DFT results

amorphous Ga-Zn oxide (Ga:Zn = 1:1), Ga atom (bonded to 4 O; 3.00 Å from the defect) (the higher in shift of 2 such) at interstitial H (charge -1; as a hydroxyl; nearest metals Zn at 2.2 Å, Zn at 2.4 Å, Ga at 2.5 Å, Ga at 3.0 Å and Ga at 3.0 Å) by r2SCAN (remark: not checked against measurements; a learned potential made the glass; metals trap two of the electrons; includes a lasting rearrangement of the glass; without the cell's charged background, about 0.2 eV higher per unit of positive charge; with the core hole its sign may differ) -> initial-state Ga 1s core-level shift (CLS) from the mean Ga binding energy in the defect-free film 0.54 eV, initial-state chemical shift of the Ga 1s XPS binding energy from the same atom's defect-free value 0.31 eV